compound; symmetry; system; functional; result
Ru-Rh-Pt compound RuRh4Pt4; -; (100) slab, around 8 Å in thickness, indices relative to the ordered structure's axes, outermost Pt exchanged for Co; PBEsol; magnetic moment per atom 0.2 μB per atom
ZrCoPt2; I4/mmm; -; PBEsol; "elastic tensor component C12 199.8 GPa; elastic tensor component C13 164.3 GPa; elastic tensor component C33 365.2 GPa; elastic tensor component C44 118.8 GPa; highest spin magnetic moment among all atomic sites 1.397 Bohr magnetons; ν_H 0.301"
orthorhombic magnesium zinc sulfide (MgZnS2); Pnma; (0 1 0) face, 5.5 Å thick film; HSE06; calculated band-gap energy 3.1 eV
tetragonal francium indium oxide (FrInO2); I-42d; neutral In vacancy defect, supercell size: 32 atoms; DD-RSH-CAM; "cell spin magnetic moment 3 Bohr magnetons; highest spin magnetic moment among all atomic sites 0.740 Bohr magnetons"